Computed values

intermetallic MoZn8 (I4/mmm), cell parameters taken from MoPd8 by r²SCAN → wavenumber of the lowest-lying optical phonon at the Brillouin zone centre (negative if imaginary) 69.63 1/cm
HgCN2 (mercury(II) cyanamide) (P2_1/c), +1.2% axial strain in the [001] direction by r2SCAN+rVV10 → wavenumber of the lowest-lying optical phonon at the Brillouin zone centre (negative if imaginary) 32.00 1/cm
CrB-type tantalum monoboride, (001) in-plane biaxial strain of +1.6% by MACE-MPA-0 (machine-learned potential) → wavenumber of the lowest-lying optical phonon at the Brillouin zone centre (negative if imaginary) 152.6 1/cm
wurtzite indium(III) arsenide, +1.6% axial strain in the [0001] direction by rev-vdW-DF2 → wavenumber of the lowest-lying optical phonon at the Brillouin zone centre (negative if imaginary) 47.11 1/cm
NiAl3 (nickel trialuminide) (C2/m), +1% axial strain in the [100] direction by PET-OMAD-S (machine-learned potential) → wavenumber of the lowest-lying optical phonon at the Brillouin zone centre (negative if imaginary) 91.85 1/cm
intermetallic ZrAgAl (P-6m2), +0.75% axial strain in the [0001] direction by r²SCAN → wavenumber of the lowest-lying optical phonon at the Brillouin zone centre (negative if imaginary) 108.5 1/cm
Tl2Se (P-3m1), on the lattice of In2Se by HSE06 → wavenumber of the lowest-lying optical phonon at the Brillouin zone centre (negative if imaginary) 65.11 1/cm
In2Ga2PAs3 (P3m1), at a pressure of 4 GPa by r²SCAN → wavenumber of the lowest-lying optical phonon at the Brillouin zone centre (negative if imaginary) 37.78 1/cm
niobium tungsten molybdenum carbide NbW2MoC4 (Cmm2) by PBEsol → wavenumber of the lowest-lying optical phonon at the Brillouin zone centre (negative if imaginary) 188.0 1/cm, electron-phonon coupling constant λ 0.388, mean free path l_e of conduction electrons at room temperature 8.789 nm
Hf3O (R-3c) by PBEsol → wavenumber of the lowest-lying optical phonon at the Brillouin zone centre (negative if imaginary) 91.11 1/cm
intermetallic ScCo2Sn (Fm-3m), (001) in-plane biaxial strain of +1.5% by HSE06 (remark: doubtful) → wavenumber of the lowest-lying optical phonon at the Brillouin zone centre (negative if imaginary) 146.3 1/cm
InAl3P2Sb2 (R3m) by HSE06 → wavenumber of the lowest-lying optical phonon at the Brillouin zone centre (negative if imaginary) 45.69 1/cm